1. BeSiP2 in R3m, (11-20) surface, 10.8 Å film: HSE06@PBE valence band maximum below the vacuum level 5.69 eV
2. delafossite YCuO2 in R-3m, (11-20) surface, 7.0 Å film: revPBE valence band maximum below the vacuum level 3.79 eV
3. CdI2-type hafnium diselenide, nanosheet, 2 monolayers: DFT (PBE) valence band maximum below the vacuum level 5.48 eV
4. magnesium carbonate(110) surface in Pnma, #62, film thickness 9.4 Å: hybrid DFT (HSE06) valence band maximum below the vacuum level 7.94 eV
5. BiSbSTe2 in R3m, #160, nanosheet, 2 monolayers: hybrid DFT (HSE06) (remark: doubtful) valence band maximum below the vacuum level 6.26 eV
6. InBeN in Cmce, (001) surface, 7.5 Å film: DFT (PBEsol) valence band maximum below the vacuum level 4.45 eV
7. HgZnBiBr in P3m1, (11-20) surface, 9.4 Å film: DFT (PBEsol) valence band maximum below the vacuum level 4.67 eV
8. silver sulphide(100) surface in Cmcm, #63, film thickness 4.6 Å: DFT (PBEsol) valence band maximum below the vacuum level 5.60 eV
9. 3R-copper gallium oxide(11-20) surface, film thickness 7.4 Å: B3LYP+D3(BJ) valence band maximum below the vacuum level 5.62 eV
10. W2MoTeS2Se3, sheet: DFT (PBE) (remark: doubtful) valence band maximum below the vacuum level 5.37 eV
11. TiSiC2 in P3m1, (11-20) surface, 6.5 Å film: HSEsol valence band maximum below the vacuum level 4.72 eV
12. LiAsSe2(110) surface in C2/m, #12, film thickness 5.4 Å: DFT (PBE) valence band maximum below the vacuum level 5.12 eV
13. B2NP(11-20) surface in R3m, #160, film thickness 8.7 Å: vdW-DF valence band maximum below the vacuum level 5.00 eV
14. BiInSe3 in R3m, #160, nanosheet, 2 monolayers: DFT-LDA (remark: doubtful) valence band maximum below the vacuum level 5.55 eV
15. cesium hexafluorobismuthate(11-20) surface in R-3, #148, film thickness 4.1 Å: r2SCAN+rVV10 valence band maximum below the vacuum level 9.87 eV
16. BiSbSe2Te, sheet: HSE06@PBE valence band maximum below the vacuum level 5.84 eV
17. scheelite-type zirconium germanate(001) surface, film thickness 5.3 Å: DFT (r2SCAN) valence band maximum below the vacuum level 7.71 eV
18. perovskite barium zirconium sulfide(001) surface, film thickness 13.9 Å: DFT (PBE) valence band maximum below the vacuum level 5.60 eV
19. α-tin monoxide in P4/nmm, #129, nanosheet, 2 monolayers: r2SCAN+rVV10 valence band maximum below the vacuum level 4.70 eV; vs measured: SnO (P4/nmm): ionisation energy 4.65 eV (film, p-type, measured in air, photoelectron spectroscopy in air)
20. Ga2NP(11-20) surface in P3m1, #156, film thickness 7.0 Å: DFT (PBEsol) valence band maximum below the vacuum level 5.33 eV
21. HfZrSn2S8 in Pm, sheet, 1 layer: HSE06@PBE valence band maximum below the vacuum level 7.18 eV
22. NaInS2(11-20) surface in R-3m, #166, film thickness 7.6 Å: DFT (PBEsol) valence band maximum below the vacuum level 5.69 eV
23. boron phosphide in P6_3/mmc, #194, nanosheet, 2 monolayers: DFT (PBE) valence band maximum below the vacuum level 5.11 eV
24. orthorhombic PdS2 in Pbca, sheet, 1 layer: rVV10 valence band maximum below the vacuum level 5.72 eV